First-principles data

formula, space group, system, functional, remark, result
Mg₂Zn₃O₅, I4̄m2, -, PET-OMat-S+D3(BJ) (machine-learned potential), -, lowest optical-branch frequency at the BZ center (negative for an imaginary mode) 90.89 cm⁻¹; mean phonon thermal conductivity κph at a temperature of 300 K 29.14 W/m·K; lattice thermal conductivity perpendicular to the c axis at 300 K 33.97 W/m·K; average lattice thermal conductivity of the isotopically pure crystal at 300 K 31.26 W/m·K
Mg2Cd2SSe3, P3m1, "+2% biaxial strain in the (11-20) plane, other dimensions held", r2SCAN+D4, -, average high-frequency dielectric constant 5.018; static refractive index n(0) averaged over directions 2.240
PbZn₄S₂Se₃, R3m, -, HSE, -, calculated band gap 1.3 eV
In₂Al₃P₄As, R3m, -, PET-OMat-S (machine-learned potential), without LO-TO splitting, ω_max(Γ) 431 cm⁻¹
M'-type LuTaO₄, -, -, HSE, -, calculated band gap 5.7 eV
Ta₃Rh₅, Cmmm, -, HSE, -, lowest optical-branch frequency at the BZ center (negative for an imaginary mode) 105.9 cm⁻¹
GeSbS₃, R3̄, -, HSE06+D3(BJ), doubtful: the reference from which the result counts may be unsound, formation energy -0.3 eV per atom
FeGa₃, P4₂/mnm, -, r2SCAN+rVV10, -, calculated band gap 0.6 eV